DFT results

When B8Se12S3I6 (P21/m) is calculated with r²SCAN, the electronic part of the relative permittivity (εel) is 5.08.
When rhombohedral WSeS (R3m) is calculated with r²SCAN, the electronic part of the relative permittivity (εel) is 11.28.
When BeF2 (I-43m) is calculated with r²SCAN, the electronic part of the relative permittivity (εel) is 1.52, the frequency of the softest optical mode at the Brillouin-zone center is 62 1/cm and the maximum phonon frequency ω_max at Γ (with NAC) is 954 1/cm.
We ran PBEsol+U on orthorhombic K₂CoTe₂ (Ibam) and found that its electronic part of the relative permittivity (εel) is 5.67, its frequency of the softest optical mode at the Brillouin-zone center is 46 1/cm and its maximum phonon frequency ω_max at Γ (with NAC) is 210 1/cm.
We ran r²SCAN on Cs2LiAcBr6 (Fm-3m) and found that its electronic part of the relative permittivity (εel) is 3.00.
When triclinic Be₃H₄ClF (P1) is calculated with HSE06, the electronic part of the relative permittivity (εel) is 2.41, the frequency of the softest optical mode at the Brillouin-zone center is 67 1/cm and the maximum phonon frequency ω_max at Γ (with NAC) is 2107 1/cm.
When rhombohedral perovskite CsGeI₃ is calculated with r²SCAN, the electronic part of the relative permittivity (εel) is 6.82.
We ran r²SCAN on trigonal Li₃Al₃O₂(CN₂)₄ (P3̄m1) and found that its electronic part of the relative permittivity (εel) is 3.25, its frequency of the softest optical mode at the Brillouin-zone center is 28 1/cm and its maximum phonon frequency ω_max at Γ (with NAC) is 2355 1/cm.
When monoclinic Ba₂BC₂N₂(CN) (Cm) is calculated with r²SCAN, the electronic part of the relative permittivity (εel) is 5.25, the frequency of the softest optical mode at the Brillouin-zone center is -8 1/cm and the maximum phonon frequency ω_max at Γ (with NAC) is 2122 1/cm.
When monoclinic CsBiO₂ (P2₁/c) is calculated with r²SCAN, the electronic part of the relative permittivity (εel) is 3.97.
We ran r²SCAN on AgNCl (Fddd) and found that its electronic part of the relative permittivity (εel) is 3.13.
When triclinic AuI₂Br (P1̄) is calculated with r²SCAN, the electronic part of the relative permittivity (εel) is 11.76.